DFT results

Task: estimate the r²SCAN result for hexagonal MgZr5Zn3 (space group P63/mcm).
Answer: N_4d(E_F) of Zr in states/(eV·Zr atom) 0.61 and N_3d(E_F) of Zn in states/(eV·Zn atom) 0.012